Calculations on MgCrO4 [Cmcm, No. 63] with r²SCAN yield a computed min. direct gap of 2.764 eV. Calculations on CaHfIrAl [F-43m] with B3PW91 yield a computed min. direct gap of 2.646 eV and a 50th-percentile optical transition energy of 3.756 eV. With r²SCAN, we obtain for TiPt2O6 [P-31m, No. 162] (at the lattice parameters of HfPt2O6) a computed min. direct gap of 1.070 eV. With HSE, we obtain for SnB2TiS6 [R-3, No. 148] (under biaxial strain of +1% in the (0001) plane) a computed min. direct gap of 1.218 eV, an energy difference ΔE with respect to the unstrained lattice of 1.470 meV/atom and an avg. in-plane stress (+ = tension) of 1.165 GPa. Calculations on Ga2O3 [R3m, No. 160] (under biaxial strain of -1.5% in the (0001) plane) with GLLB-SC yield a computed min. direct gap of 4.295 eV. In the lab, unstrained Ga2O3 (β, C2/m) shows a smallest direct gap of 4.9 eV (ARPES). Calculations on ScInAl2N4 [P2/m] (+1% biaxial strain in the (001) plane) with HSE yield a computed min. direct gap of 3.145 eV. With LC-ωPBE, we obtain for Ga2SnSiSe2 [R3m, No. 160] a computed min. direct gap of 4.165 eV. With r²SCAN, we obtain for normal spinel MgAl2O4 (+2% strain along [110], no Poisson relaxation) a computed min. direct gap of 5.921 eV. With DD-r2SCANH, we obtain for CsScCdI6 [P312, No. 149] a computed min. direct gap of 4.386 eV. Calculations on CaMg7O8 [P3m1, No. 156] with r²SCAN yield a computed min. direct gap of 4.063 eV. With MS2, we obtain for BaAgSi2P3 [P21/m, No. 11] (at the lattice parameters of BaCuSi2P3) a computed min. direct gap of 1.747 eV. With AM05, we obtain for Tl2AgRhH6 [P-3m1, No. 164] a computed min. direct gap of 1.656 eV.